First-principles data

GGA-PBEsol predicts that IrNbSi [#216] (remark: doubtful) has a hole mass (harmonic mean over directions) of 0.377 m_e.

TASK predicts that Mg2PAt [#122] (remark: doubtful) has a hole mass (harmonic mean over directions) of 1.294 m_e.

GGA-PBEsol predicts that ScRbC2S5O [#1] has a hole mass (harmonic mean over directions) of 1.427 m_e, a shear modulus (Hill average) of 7.33 GPa, a Young's modulus (Hill average) of 19.79 GPa, a highest zone-centre vibration of the computed cell of 1352 cm⁻¹, a Poisson's ratio (Hill average) of 0.350 and a longitudinal speed of sound in a polycrystal of 3.546 km/s.

WC gives Ga2STe2 [#9] a hole mass (harmonic mean over directions) of 0.405 m_e.

rMS-RPBEl predicts that Pb4CdTe5 [#139] (remark: doubtful: the gap is so narrow that the bands may be inverted) has a hole mass (harmonic mean over directions) of 0.152 m_e.

r²SCAN gives AlScCdSe3Te [#1] a hole mass (harmonic mean over directions) of 1.347 m_e.

OFR2 gives Au2SrSiSSe3 [#1] a hole mass (harmonic mean over directions) of 0.510 m_e.

PBEsol+D4 gives GaAl2BAs4 [#25] a hole mass (harmonic mean over directions) of 0.189 m_e, a shear modulus (Hill average) of 49.75 GPa, a Young's modulus (Hill average) of 124.6 GPa, a highest zone-centre vibration of the computed cell of 591.8 cm⁻¹, a Poisson's ratio (Hill average) of 0.252 and a Vickers hardness (empirical estimate) of 7.513 GPa.

r2SCAN+D3(BJ) predicts that AlGa2Te3 [#12] has a hole mass (harmonic mean over directions) of 0.590 m_e.

r²SCAN gives ScSbO4 [P21/c] a hole mass (harmonic mean over directions) of 1.833 m_e.

GGA-PBEsol gives GaAlCs2F8 [#139] a hole mass (harmonic mean over directions) of 2.236 m_e, a shear modulus (Hill average) of 30.35 GPa, a Young's modulus (Hill average) of 76.90 GPa, a highest zone-centre vibration of the computed cell of 665.4 cm⁻¹, a Poisson's ratio (Hill average) of 0.267 and a longitudinal speed of sound in a polycrystal of 4.570 km/s.

r²SCAN gives CdFrICl2 [#123] a hole mass (harmonic mean over directions) of 0.746 m_e.

r²SCAN predicts that HgMgS2 [#26] has a hole mass (harmonic mean over directions) of 0.567 m_e.

GGA-PBEsol gives CaSn2Se3 [P-3m1] (remark: doubtful: the gap is so narrow that the bands may be inverted) a hole mass (harmonic mean over directions) of 0.152 m_e.

rev-vdW-DF2 gives AgNa2AsSe4 [#82] a hole mass (harmonic mean over directions) of 1.336 m_e.

SCAN gives BeMg3N2O [#123] (remark: doubtful) a hole mass (harmonic mean over directions) of 1.195 m_e.

MVS gives Ta2K3PO9 [#164] (remark: doubtful) a hole mass (harmonic mean over directions) of 1.346 m_e.

r²SCAN predicts that W2CdBaO8 [#119] (remark: doubtful) has a hole mass (harmonic mean over directions) of 2.479 m_e.

GGA-PBEsol gives zinc tantalate [#136] a hole mass (harmonic mean over directions) of 1.891 m_e, a shear modulus (Hill average) of 84.75 GPa, a Young's modulus (Hill average) of 222.8 GPa, an elastic constant C11 of 251.5 GPa and an elastic constant C12 of 166.2 GPa.

Experimentally, K0.5Rb0.5Cl (alloy, rock salt, Fm-3m) has a shear modulus of 8.34 GPa (300 K, Hill average from single-crystal constants, resonance). LDA gives RbKCl2 [Fm-3m] a hole mass (harmonic mean over directions) of 1.175 m_e, a shear modulus (Hill average) of 14.56 GPa, a Young's modulus (Hill average) of 37.24 GPa, an elastic constant C11 of 56.93 GPa and an elastic constant C12 of 13.55 GPa.

r2SCAN+SOC predicts that PdTlKCl3Br [#6] has a hole mass (harmonic mean over directions) of 1.705 m_e and an energy of mixing from Tl2PdCl3Br and K2PdCl3Br in the Amm2 structure of 0.924 meV/atom.

r2SCAN-L predicts that K2CdSiSe4 [I-4] (remark: doubtful) has a hole mass (harmonic mean over directions) of 1.770 m_e.

r²SCAN predicts that CdSnPb2Se4 [#6] has a hole mass (harmonic mean over directions) of 0.454 m_e.

r2SCAN+SOC predicts that InYSe2 [#38] (remark: doubtful: the gap is so narrow that the bands may be inverted) has a hole mass (harmonic mean over directions) of 0.079 m_e.